Calculated properties

compound & system & functional & remark & result \\
\hline
a-HfO2 (6.7 OH/nm²) & reaction O-H* + ZnEt2 → O-ZnEt* + C2H6 (ZnEt2 = diethylzinc), 1.19 nm² cell, gas at 10 Pa & transition-state theory on HSE06-D3(BJ)//r²SCAN+rVV10 & r2SCAN+rVV10 missed its lab check on sticking probabilities; one patch of a glass that a learned potential made & log10 of the net rate per site in s⁻¹ at 150 °C, ignoring competing reactions 4.1; log10 of the net rate per site in s⁻¹ at 250 °C, ignoring competing reactions 3.5; log10 of the net rate per site in s⁻¹ at 350 °C, ignoring competing reactions 2.8; log10 of the net rate per site in s⁻¹ at 450 °C, ignoring competing reactions 2.3 \\
clean tungsten (110) surface & reaction C3H7O* → C3H6O + H* at a full inhibitor layer of isopropanol (bound by iPrOH → C3H7O* + ½ H2; 4.0 per nm²), 1.48 nm² cell & transition-state theory on optB88-vdW//r²SCAN+rVV10 & r2SCAN+rVV10 missed its lab check on layers' densities and losses; the loss may only thin the layer; with estimated vibrations & log10 of the net rate per site in s⁻¹ at 150 °C, ignoring competing reactions -1.2; log10 of the net rate per site in s⁻¹ at 250 °C, ignoring competing reactions 2.2; log10 of the net rate per site in s⁻¹ at 350 °C, ignoring competing reactions 4.5; log10 of the net rate per site in s⁻¹ at 450 °C, ignoring competing reactions 5.9 \\
amorphous SiO2 with 4.1 OH per nm² & reaction [C7H5O2]* + Ru(tmm)(CO)3 → [C7H5O2]Ru(tmm)(CO)2* + CO (Ru(tmm)(CO)3 = tricarbonyl(trimethylenemethane)ruthenium) at a full inhibitor layer of benzoic acid (bound by PhCOOH + OH* → C7H5O2* + H2O; 3.4 per nm²), 1.45 nm² cell, gas at 10 Pa & transition-state theory on optB88-vdW//r²SCAN+rVV10 & not checked against measurements; one patch of a glass that a learned potential made; the slab has a lower form; with estimated vibrations & log10 of the net rate per site in s⁻¹ at 150 °C, ignoring competing reactions -15.2; log10 of the net rate per site in s⁻¹ at 250 °C, ignoring competing reactions -12.6; log10 of the net rate per site in s⁻¹ at 350 °C, ignoring competing reactions -10.9 \\
clean (100) surface of TiN & reaction C2H5* → C2H4 + H* at a full inhibitor layer of iodoethane (bound by EtI → C2H5* + I*; 1.7 per nm²), 1.78 nm² cell & transition-state theory on rev-vdW-DF2//r²SCAN+rVV10 & r2SCAN+rVV10 missed its lab check on layers' densities and losses; the loss may only thin the layer & log10 of the net rate per site in s⁻¹ at 150 °C, ignoring competing reactions -0.3; log10 of the net rate per site in s⁻¹ at 250 °C, ignoring competing reactions 2.5; log10 of the net rate per site in s⁻¹ at 350 °C, ignoring competing reactions 4.2; log10 of the net rate per site in s⁻¹ at 450 °C, ignoring competing reactions 5.5 \\